Computed values

Calculations on a N–Al defect pair (N(O)–Al(In)) in bixbyite In2O3 in Ia-3 (charge +2, spin 1/2, on the In site with 6 O at a mean 2.19 Å, about C1 symmetry, nucleus: In with 6 O at 2.10 to 2.28 Å, 3.18 Å from the atom with the most spin) with DD-PBE0 on HSE06 geometries yield a ¹¹⁵In nuclear quadrupole coupling constant of 197 MHz and a spin-up minus spin-down electron count in the atom's Voronoi cell of 0.005 electrons. With PBEsol on HSE06 geometries, we obtain for a Li–In defect pair (Li(Ga)–In(Ga)) in wurtzite GaN (charge 0, spin 1, about C1 symmetry, nucleus: In with 4 N at 2.09 to 2.12 Å, part of the defect, 3.81 Å from the atom with the most spin) a ¹¹⁵In nuclear quadrupole coupling constant of -69.3 MHz and a spin-up minus spin-down electron count in the atom's Voronoi cell of 0.004 electrons.